Computed values

According to HSE06, CrTiSi3C5 (space group #156) ((0001) plane strained biaxially by -1%) has a net magnetic moment μ of 0.20 Bohr magnetons per atom. At the PBEsol level, MnZn6CoN2 (space group #139) (remark: doubtful) shows a net magnetic moment μ of 0.12 Bohr magnetons per atom. According to r²SCAN, Ca2Co3Au (space group R-3m) has a net magnetic moment μ of 0.66 Bohr magnetons per atom. At the SOGGA level, Mn2Fe2HfZrSi4 (space group #21) (sheared by +3.6% between the [010] and [001] axes) shows a net magnetic moment μ of 0.77 Bohr magnetons per atom. According to HSE06, Mn2PtGe (space group #123) has a net magnetic moment μ of 2.14 Bohr magnetons per atom. According to HSE06, LiMnCl6 (space group #12) (at the lattice parameters of LiTcCl6) has a net magnetic moment μ of 0.25 Bohr magnetons per atom. At the LDA level, Mg3Mn3Se4Te2 (space group #156) (remark: not the ground state) shows a net magnetic moment μ of 1.25 Bohr magnetons per atom. When unstrained MnNi3 (Pm-3m) is measured, the saturation moment per atom is 1.015 μB (ordered, annealed 3 weeks at 470 C, extrapolated to infinite field and 0 K, specific magnetization). At the HSE06 level, Cu3Au-type MnNi3 (+1.6% (001) biaxial strain, out-of-plane dimension fixed) shows a net magnetic moment μ of 1.48 Bohr magnetons per atom. At the optB88-vdW level, Ti4CrC4 (space group #87) shows a net magnetic moment μ of 0.23 Bohr magnetons per atom. At the TM level, YNi2 (space group Fd-3m) (on the lattice of CmNi2) shows a net magnetic moment μ of 0.00 Bohr magnetons per atom. At the LDA+SOC level, VZn3 (space group #194) shows a net magnetic moment μ of 0.17 Bohr magnetons per atom. According to PBEsol+SOC, SrCuO6I (space group P312) has a net magnetic moment μ of 0.22 Bohr magnetons per atom.